compound; system; theory; remark; result
free-standing (111) slab of polar orthorhombic (Pca21) ZrO2 with 6 cation layers; P ∥ c, 1 OH⁻ (positive face) and 1 H⁺ (negative face) per 46 Å² cell, with 2 La in place of Zr and 1 missing O, dopants in the +P face's outermost cation layer; LDA on r2SCAN+rVV10 geometries; not checked against measurements; E_sol (from h-La2O3, releasing m-ZrO2) -1.168 eV per La
freestanding Hf0.5Zr0.5O2 membrane with (111) faces and 6 cation layers, derived from the monoclinic P21/c polymorph; planes alternating Hf and Zr, unpassivated, 2 La substituting Hf plus 1 O vacancy per 49 Å² surface cell, dopants mid-film; one-shot HSE06 on r2SCAN+rVV10 orbitals and geometries; not checked against measurements; E_sol (from h-La2O3, releasing m-HfO2) 0.791 eV per La